{"compound": "PtCaP", "space_group": "I4₁md", "method": "PBEsol with the coupling to phonons", "Sommerfeld coefficient γ [mJ/(mol K²)]": 3.19}
{"compound": "Cu₂CaLiAs₂", "space_group": "P-3m1", "method": "PBEsol with the coupling to phonons", "Sommerfeld coefficient γ [mJ/(mol K²)]": 7.31}
{"compound": "GaTc₃Th₂", "space_group": "Cmcm", "method": "PBEsol with the coupling to phonons", "Sommerfeld coefficient γ [mJ/(mol K²)]": 27.41}
{"compound": "LaRhBi", "space_group": "F-43m", "method": "PBEsol with the coupling to phonons", "Sommerfeld coefficient γ [mJ/(mol K²)]": 50.37}
{"compound": "Al₃Zr₂", "space_group": "Fdd2", "method": "PBEsol with the coupling to phonons", "Sommerfeld coefficient γ [mJ/(mol K²)]": 8.47}
{"compound": "AgAu4", "space_group": "I4/m", "method": "PBEsol with the coupling to phonons", "Sommerfeld coefficient γ [mJ/(mol K²)]": 3.77}
{"compound": "Be₃Cu₂Pt", "space_group": "R3m", "method": "PBEsol with the coupling to phonons", "Sommerfeld coefficient γ [mJ/(mol K²)]": 6.89}
{"compound": "In₂Na", "space_group": "Imma", "method": "PBEsol with the coupling to phonons", "Sommerfeld coefficient γ [mJ/(mol K²)]": 4.75}
{"compound": "Hg₂PtSrBa₅", "space_group": "I4mm", "method": "PBEsol with the coupling to phonons", "Sommerfeld coefficient γ [mJ/(mol K²)]": 21.55}
{"compound": "Ga₂RuLi", "space_group": "P4/mmm", "method": "PBEsol with the coupling to phonons", "Sommerfeld coefficient γ [mJ/(mol K²)]": 2.51}
{"compound": "Al₂MgSi₂", "space_group": "P-3m1", "method": "PBEsol with the coupling to phonons", "Sommerfeld coefficient γ [mJ/(mol K²)]": 3.21}
{"compound": "RuLuH", "space_group": "P4/mmm", "method": "PBEsol with the coupling to phonons", "Sommerfeld coefficient γ [mJ/(mol K²)]": 3.11}
{"compound": "RhSrAs", "space_group": "P2₁3", "method": "PBEsol with the coupling to phonons", "Sommerfeld coefficient γ [mJ/(mol K²)]": 2.06}
{"compound": "Zn₃CuSc₂", "space_group": "R-3m", "method": "PBEsol with the coupling to phonons", "Sommerfeld coefficient γ [mJ/(mol K²)]": 12.98}
{"compound": "AlGa₂Li", "space_group": "P4/mmm", "method": "PBEsol with the coupling to phonons", "Sommerfeld coefficient γ [mJ/(mol K²)]": 4.33}
{"compound": "AcAlSi", "space_group": "P-6m2", "method": "PBEsol with the coupling to phonons", "Sommerfeld coefficient γ [mJ/(mol K²)]": 1.66}
{"compound": "Th₂LaSb₃", "space_group": "P-3m1", "method": "PBEsol with the coupling to phonons", "Sommerfeld coefficient γ [mJ/(mol K²)]": 10.49}
{"compound": "HfGe2", "space_group": "Cmcm", "method": "PBEsol with the coupling to phonons", "Sommerfeld coefficient γ [mJ/(mol K²)]": 3.00}
{"compound": "LiGe₂P₂", "space_group": "R-3m", "method": "PBEsol with the coupling to phonons", "Sommerfeld coefficient γ [mJ/(mol K²)]": 4.51}
{"compound": "MgLa₃", "space_group": "Pm-3m", "method": "PBEsol with the coupling to phonons", "Sommerfeld coefficient γ [mJ/(mol K²)]": 26.39}
{"compound": "CdNb₂", "space_group": "Fmmm", "method": "PBEsol with the coupling to phonons", "Sommerfeld coefficient γ [mJ/(mol K²)]": 9.00}
{"compound": "ThLa₃", "space_group": "P4/mmm", "method": "PBEsol with the coupling to phonons", "Sommerfeld coefficient γ [mJ/(mol K²)]": 47.19}
{"compound": "Ru₄Nb₃Sc", "space_group": "Im-3m", "method": "PBEsol with the coupling to phonons", "Sommerfeld coefficient γ [mJ/(mol K²)]": 52.16}
{"compound": "LuLa₃", "space_group": "I4/mmm", "method": "PBEsol with the coupling to phonons", "Sommerfeld coefficient γ [mJ/(mol K²)]": 33.54}